DFT results

Hf2Ti7 [Amm2] | PET-OMat-S (machine-learned potential) (remark: without LO-TO splitting) | ω_max(Γ): 238 cm⁻¹
HfWO4 [Cmmm], Ta at the W position, 1 in 4 | PBEsol | electronic density of states near the Fermi level (within about 0.4 eV): 0.515 states/eV per atom